{"compound": "non-crystalline In-Ga oxide of metal composition In:Ga = 1:5", "system": "O atom (neighbours Ga at 1.85 Å (which has 5 O), In at 2.04 Å (6 O), In at 2.24 Å (6 O)), sample 2, generated by quenching, no defect introduced, smeared by 1 eV, energy axis anchored to the peak position measured for ZnO", "method": "r²SCAN with half a core hole", "remark": "not checked against measurements; a learned potential made the glass", "peak cross-section of the O K-edge absorption (1st of 3 peaks) [Mb]": 1.06, "peak cross-section of the O K-edge absorption (2nd of 3 peaks) [Mb]": 0.89, "peak cross-section of the O K-edge absorption (3rd of 3 peaks) [Mb]": 1.00}
{"compound": "H at an interstitial site near the interface between the WS2 monolayer and its amorphous HfO2 overlayer", "system": "0.4 Å on the monolayer WS2 side of interface 2, bonded to 1 oxygen at charge +1 but to 1 hafnium at charge -1", "method": "HSE06+D3(BJ)", "remark": "one site in one model; one charge is only metastable; this method missed its lab check; includes rebonding", "mass-weighted displacement ΔQ between the charge states (+1/-1) [amu^½ Å]": 8.3}